DFT results

Compound, System, Theory, Remark, Mean reaction energy per molecule [eV], Reaction energy for re-adsorption of the most weakly bound molecule [eV]
bare tungsten(110), "full inhibitor layer of tris(dimethylamino)(methyl)silane (bound by SiMe(NMe2)3 → SiC5H15N2* + C2H6N*), grafting density 1.3 molecules/nm², 1.48 nm² simulation cell", rev-vdW-DF2//r2SCAN+rVV10, r2SCAN+rVV10 missed its lab check on layers' densities and losses, -2.88, -2.26
bare Mo(110), "full inhibitor layer of chlorotrimethylsilane (bound by SiMe3Cl → SiC3H9* + Cl*), 1.54 nm² cell, 2.0 molecules per nm²", RPBE//r2SCAN+rVV10, r2SCAN+rVV10 missed its lab check on layers' densities and losses; its electronic state is in doubt, -0.68, -0.63
amorphous Al2O3 with 7.2 OH per nm², "full inhibitor layer of 1-octanethiol (bound by OctSH + OH* → C8H17S* + H2O), 1.11 nm² cell, 4.5 molecules per nm²", optB88-vdW//r2SCAN+rVV10, r2SCAN+rVV10 missed its lab check on layers' densities and losses; one patch of a glass that a learned potential made; the full layer is unfavourable at 200 °C and 100 Pa; the slab has a lower form, -0.35, 0.07
pristine (100) surface of TiN, "full inhibitor layer of 1-octanethiol (bound by OctSH → C8H17S* + ½ H2), grafting density 5.6 molecules/nm², 1.78 nm² simulation cell", RPBE//r2SCAN+rVV10, r2SCAN+rVV10 missed its lab check on layers' densities and losses; the layer may not be full, 0.43, 2.59